Computed values

diamond cubic silicon (space group Fd-3m, cubic), vacancy–F complex (Vac_Si–F_i), charge 0, spin 1/2, about Cs symmetry, nucleus: Si with 4 Si at 2.36 Å, 5.85 Å from the atom with the most spin, mean of 2 alike | r2SCAN on HSE06 geometries | ∫(ρ↑ − ρ↓) dV over the atom's Voronoi cell 0.018 electrons
α-quartz silica, As–P complex (As_Si–P_Si), charge -1, spin 1/2, about C1 symmetry, nucleus: Si with 4 O at 1.59 to 1.63 Å, 3.11 Å from the atom with the most spin | DD-PBE0 on HSE06 geometries (remark: this charge is never the stable one; the isotropic part lacks core polarization) | isotropic HFCC of ²⁹Si -13.9 MHz | axial spin-dipolar term b of the ²⁹Si A-tensor (A∥ = a_iso + 2b) -1.26 MHz